Computed values

| Compound | System | Method | Quadrupole coupling constant C_Q(²⁷Al) [MHz] | Spin-up minus spin-down electron count in the atom's Voronoi cell [electrons] |
|---|---|---|---|---|
| 2H-AlN | missing nitrogen atom, charge 0, spin 1/2, about Cs symmetry, nucleus: Al with 4 N at 1.88 to 1.90 Å, 5.89 Å from the atom with the most spin, mean of 2 alike | DD-PBE0 on HSE06 geometries | 1.98 | 0.006 |
| α-Al2O3 | copper substitutional on aluminum, charge -1, spin 1/2, about C1 symmetry, nucleus: Al with 6 O at 1.84 to 1.98 Å, 3.54 Å from the atom with the most spin | r²SCAN on HSE06 geometries | 2.25 | 0.002 |